Within DD-r2SCANH with spin-orbit coupling, calcium lanthanum sulfide (I4̄2d) is found to have a calculated energy gap of 3.41 eV. Measurements on CaLa2S4 (Th3P4 type, I-43d) find a band gap of 2.7 eV (powder).
magnesium arsenide (I4̄2d) was studied in DFT-HSE06, where its calculated energy gap equals 1.99 eV. In experiments on Mg3As2 (cubic, Ia-3), the band gap is 2.6 eV.
PtPoI (P42/mmc) was studied in r2SCAN+rVV10, where its calculated energy gap equals 0.00 eV.
Within DFT-HSE06, Sr₃Ga₂TiO₈ (Pc) is found to have a calculated energy gap of 3.04 eV.
Within DFT-HSE06, Li₁₀AuN₃ (Pmmm) is found to have a calculated energy gap of 0.64 eV.
HgTaS2 (Pmc21) was studied in r2SCAN+rVV10, where its calculated energy gap equals 0.00 eV.
Within DFT-HSE06, Tl₂(C₃H₆)(B₁₂H₁₂) (R3) is found to have a calculated energy gap of 5.61 eV.
LaNiPdAl5 (Imm2) was studied in DFT-PBEsol, where its calculated energy gap equals 0.00 eV.
ScSn₂TaO₆ (R3) was studied in HSE06+D3, where its calculated energy gap equals 2.52 eV.
Within DFT-HSE06, CeThO₄ (P4/mmm) is found to have a calculated energy gap of 3.25 eV.
magnesium thiogallate (I4̄) was studied in an optimally tuned hybrid with spin-orbit coupling, where its calculated energy gap equals 4.62 eV.
ZrCuH₃ (Cmcm) was studied in DFT-r2SCAN, where its calculated energy gap equals 0.00 eV.